First-principles data

With transition-state theory on optB88-vdW//r2SCAN+rVV10, we obtain for the reaction [C2H5S]* + Ru(tmm)(CO)3 → [C2H5S]Ru(tmm)(CO)2* + CO (Ru(tmm)(CO)3 = tricarbonyl(trimethylenemethane)ruthenium) at a full inhibitor layer of ethanethiol (bound by EtSH → C2H5S* + ½ H2; 6.1 per nm²), less one molecule per cell, on bare Cu(111) surface (1.48 nm² cell, gas at 10 Pa) (remark: not checked against measurements; with estimated vibrations) a kB T² d ln k_des/dT for the gaseous product at 250 °C of 0.16 eV and a log10 of the desorption rate constant of the gaseous product in s⁻¹ at 250 °C of 12.5. With r2SCAN ΔSCF on r2SCAN+rVV10 geometries, we obtain for a surface N atom (bonded to 5 Ti, and to Mo of the adsorbate; 0.1 Å below the adsorbate-free surface's top heavy atom) beside the adsorbed product of the step MoO2Cl* → MoO2* + Cl* (earlier: MoO2Cl2 dissociates at its bond to Cl) on bare TiN(100) (coverage 0.86 per nm²) (remark: its lab check passed, but had no case like this; the product may have lower forms) a BE(N 1s) relative to the Fermi edge with single-line experimental calibration of 397.69 eV, a N 1s BE shift from the substrate signal of 0.47 eV, an initial-state contribution to the N 1s core-level shift relative to the substrate peak of 0.45 eV and a final-state relaxation term in BE(N 1s) − BE(substrate N 1s) of 0.02 eV. Calculations on the gas-phase reaction PtF3 → PtF2 + F with a collision-limit estimate on CCSD(T)//PBE0-D3(BJ) (remark: not checked against measurements; spin-orbit coupling is treated only roughly) yield a log10 k∞ (s⁻¹), upper bound, 200 °C of -7.5, a log10 k∞ (s⁻¹), upper bound, 300 °C of -3.5 and a log10 k∞ (s⁻¹), upper bound, 400 °C of -0.7. With dielectric-dependent range-separated hybrid r2SCAN, we obtain for Mn on W's site beside a vacancy of S in free-standing monolayer 2H-WS2 (remark: such values missed their lab check) a transition level ε(1-/2-) measured from the VBM of 3.06 eV, a transition level ε(1-/2-) measured down from the CBM of -0.13 eV and a CTL (-1/-2) w.r.t. vacuum of -3.38 eV. With DFT (r2SCAN), we obtain for the point defect F_C in cubic diamond (carbon) (charge +2, 1 unpaired electron) an on-site spring constant k_min of fluorine in the most compliant direction of 8.5 eV/Å², a middle eigenvalue of the on-site force-constant matrix of F of 9.0 eV/Å² and a F self-force constant along the stiffest principal axis of 11.4 eV/Å². Calculations on an O vacancy with added H near the interface of amorphous Al2O3 on amorphous InGaZnO4 (2.0 Å into the amorphous Al2O3 from interface 1) with HISS (remark: one site in one model; a lower structure may be missing; the passivant doesn't stay bonded at the defect; includes a wider rearrangement of the stack; its depth differs with its charge; not checked against measurements) yield an energy released on binding a free H atom, with the Fermi level at the valence-band maximum of amorphous InGaZnO4 of 7.28 eV, a binding energy of H relative to a free H atom (positive if bound), Fermi level at midgap of amorphous InGaZnO4 of 5.50 eV and an E_bind of H (isolated-atom reference, positive = stable against loss of the atom), EF at the amorphous InGaZnO4 CBM of 3.73 eV. Calculations on an isolated 1.18 nm thick (111) slab of scandium trialuminide (space group No. 221) (5 atomic layers, with 3.5 F atoms/nm² adsorbed in an ordered layer on the top face, 300 K, current along [1-21]) with DFT (r2SCAN) (remark: not checked against measurements) yield a conductance per unit width in the ballistic limit of 4.41 G₀/nm, a Sharvin conductance per unit area of 0.290 ×10¹⁵ S/m², a Sharvin conductance per unit area relative to the bulk value of 0.515, a conductivity relative to bulk at the same constant relaxation time of 0.206 and a G_bal/G_bal,clean along the same crystal direction of 0.854. Calculations on the twin boundary on (40-41) in WC-type TaN with DFT (r2SCAN) (remark: not checked against measurements; a lower structure may exist) yield a work of separation W_sep to relaxed, clean crystal surfaces of 3.46 J/m². Calculations on wurtzite AlN with 16.7% Mg and 16.7% Zr on the cation sublattice ((0001) film at -3% biaxial strain, one quasi-random Al32Mg8Zr8N48 cell, single domain) with DFT (r2SCAN) (remark: the same calculation in r2SCAN+rVV10 missed its lab check) yield a d33,f along the film normal of 4.90 pm/V. With LAK on r2SCAN geometries, we obtain for an H atom (of a hydroxyl; nearest O at 0.974 and 1.88 Å; its O has In at 2.06 Å (which has 5 O), In at 2.12 Å (6 O)) at interstitial H (charge -1; as a hydroxyl; nearest metals Zn at 2.2 Å, In at 2.4 Å, In at 2.6 Å, Ga at 2.7 Å and Zn at 3.2 Å) in amorphous In-Ga-Zn oxide (In:Ga:Zn = 4:1:1) (remark: such values missed their lab check, which had only other elements; a learned potential made the glass; the structure isn't a minimum in HSE06; metals trap two of the electrons, and in HSE06 such forms are almost never as stable as charge +1; includes a lasting rearrangement of the glass) a ²H C_Q of 0.261 MHz and a η (EFG) of 0.09. Calculations on the 180° domain boundary on (11-20) in wurtzite MgTe (the armchair inversion boundary, at -3% biaxial strain across the polar axis) with DFT (r2SCAN) (remark: not checked against measurements) yield a wall energy of 100.5 mJ/m², a DW migration barrier (whole wall, one step) of 107.0 mJ/m² and a polarization difference across the domain wall of 95.0 μC/cm². With r2SCAN+rVV10, we obtain for Ga adatom on a free-standing graphene monolayer with one missing C atom (at the transition state for passing through) (remark: the spin state depends on the k-mesh) a Hirshfeld spin moment of Ga of 0.07 Bohr magnetons and a net spin magnetization of 1 Bohr magnetons. Calculations on the point defect Se_S in 2H-molybdenum disulfide with hybrid DFT (HSE06) yield a single stable charge state of the dopant of 0.00 e. With ωB97X-D3(BJ), we obtain for the AlH(CH3)Cl···AlH2(CH3) product complex formed by gas-phase ligand exchange between Al(CH3)2Cl and AlH3 (singlet) an Al-C internuclear distance for the bond broken in going from reactants to products of 3.85 Å, an Al-C Mayer bond order (bond broken by the reaction) of 0.00, an Al-H internuclear distance for the bond broken in going from reactants to products of 1.75 Å, an Al-H Mayer bond order (bond broken by the reaction) of 0.46, a r(Al–H) for the bond made in the reaction of 1.73 Å and a bond order (Mayer) of the Al–H bond formed on going from reactants to products of 0.48. Calculations on the solution-phase reaction H3PO4 + InCl2(PH2)(H2O) → P(O)(OH)2(OInCl2(H2O)) + PH3 (solvent: water) (undissociated molecules at 1 mol/L in pure water, no explicit solvent) with PBE0-D3(BJ)/SMD//B3LYP-D4 (remark: checked against only a few measurements) yield a free energy of reaction ΔGr (T = 25 °C) of 0.4 kJ mol⁻¹. With rev-vdW-DF2, we obtain for the reaction Co(iPr-amd)2(g) + AlH(CH3)2(g) → CoAl(s) + 2 CH3CN(g) + 5 C2H4(g) + 2 HCN(g) + 5/2 H2(g) + 2 CH4(g) (iPr-amd: N,N'-diisopropylacetamidinate) (remark: this method missed its lab check, putting depositions too far uphill) an electronic energy of reaction of 6.74 eV, a ΔrG at 200 °C, pi = 1 bar for every gas of -2.61 eV, a ΔrG at 300 °C, pi = 1 bar for every gas of -4.30 eV and a ΔrG at 400 °C, pi = 1 bar for every gas of -5.98 eV. With DFT (r2SCAN), we obtain for 6.25 cat.% Gd + 3.12 cat.% Ce co-doped tetragonal HfO2 (P42/nmc) with compensating O vacancies on 1.56% of O sites (stress-free, one quasi-random Hf29Gd2CeO63 cell) (remark: not checked against measurements; the tetragonal cell has distorted in this method) a pseudocubic short-axis length of 5.115 Å, an intermediate pseudocubic lattice parameter of 5.115 Å and a long-axis lattice parameter of the pseudocubic cell of 5.204 Å. Calculations on polar orthorhombic (space group No. 29) HfO2 with Al on 6.25% of cation sites, compensating V_O on 1.56% and uncompensated V_O on 3.12% of O sites (stress-free, one quasi-random Hf30Al2O61 cell, single domain, axis 1 the long one and 3 along the polarization as counted from fluorite) with DFT-PBEsol (remark: not checked against measurements) yield an elastic constant C11 of 363 GPa, an elastic constant C22 of 373 GPa, an elastic constant C33 of 373 GPa, an elastic constant C23 of 131 GPa, an elastic constant C13 of 118 GPa and an elastic constant C12 of 146 GPa. With ωB97M-V/SMD//B3LYP-D4, we obtain for the first transition state in the aqueous cleavage of the Si-Si bond of SiH2(OH)-Si(SiH3)(GeH3)2 (a cluster model of SiGe) by OH⁻ (3 further explicit waters, etchant at 1 mol/L, direct path with no adduct; at this point: Si-O forms, Si-Si breaks and H transfer) a WBI of the Si–Si bond to the leaving group of 0.81, an IAO atomic charge at the Si centre of 0.98 e, a partial charge on the leaving silicon from intrinsic atomic orbital analysis of -0.18 e and a Wiberg bond order of the Si–O bond being formed of 0.24. With r2SCAN ΔSCF on r2SCAN+rVV10 geometries, we obtain for hydroxylated α-Al2O3(0001), with 15.3 bridging OH per nm² an O 1s core-level binding energy of an interior atom about 4 Å below the surface (relative to vacuum, calibrated against one experimental peak) of 534.24 eV. With rev-vdW-DF2, we obtain for CCHCCCH(C)O* dissociation into CCHCC* and CCHO* on Ru(10-15) (remark: this method missed its lab check) an activation barrier relative to the adsorbed reactant of 0.49 eV. With optB88-vdW//rev-vdW-DF2, we obtain for Al(CH3)3 adsorbed on the (100) facet of RuAl with Al as the terminating layer (remark: the same calculation in rev-vdW-DF2 missed its lab check on binding energies) a harmonic Gibbs free energy of adsorption at 10 Pa and 200 °C of -0.01 eV, a harmonic Gibbs free energy of adsorption at 10 Pa and 300 °C of 0.29 eV and a harmonic Gibbs free energy of adsorption at 10 Pa and 400 °C of 0.58 eV. Calculations on an O atom (bonded to 1 In, 1 Ga and 2 Zn; 3.80 Å from the defect) at interstitial H (charge +1; as a hydroxyl; nearest metals Zn at 2.3 Å, In at 2.5 Å, Zn at 2.6 Å, Ga at 2.6 Å and Zn at 2.8 Å) in amorphous InGaZnO4 with DFT (r2SCAN) (remark: not checked against measurements; a learned potential made the glass; without the cell's charged background, about 0.2 eV higher per unit of positive charge; with the core hole its sign may differ) yield a ΔEB(O 1s, initial state) with respect to the pristine-film O average of 0.03 eV and an initial-state ΔBE(O 1s) vs. the same atom without the defect of 0.01 eV. Calculations on one excess La atom in hydrogenated a-Si with 10% H (charge +1, mean over cells) with PBEsol on r2SCAN geometries (remark: not checked against measurements; a learned potential made the glass; a saddle is unconfirmed; a lower path may be missing; may be too low, as a lower state was found) yield an effective migration barrier over 10 Å, measured from the lowest site of 2.32 eV.